DFT results

Crystal & Case & Functional & Remark & Percolation barrier for permeation through the glass, measured from the free gas [eV] & Percolation barrier for diffusion through the glass, measured from the deepest site [eV] \\
\hline
a-SiO2 after densification & one H2 molecule, closest guest–host pair H···O at 2.18 Å, in one cell's bottleneck, bounded by a ring of 8 Si plus 8 O and centred 1.92 Å from the nearest atom of the glass without the guest & PBE0-D3(BJ) on r²SCAN+rVV10 geometries & not checked against measurements; the glass is a bond-switching model & 0.55 & 0.70 \\
methylated silica glass (SiCOH) with three Si atoms for every two methyl groups (simulation cell Si27C18O45H54) & one NO molecule, at the bottleneck of one simulation cell, centered 1.68 Å from the nearest atom of the unperturbed glass, shortest guest–host contact N···H 2.51 Å & rev-vdW-DF2 on r²SCAN+rVV10 geometries & not checked against measurements; the glass is a bond-switching model; the search can miss sites where the gas takes an electron or reacts; one of the path's saddles is unconfirmed, so the barrier may be too low; the top is approximate, as no saddle converged & 0.00 & 0.29 \\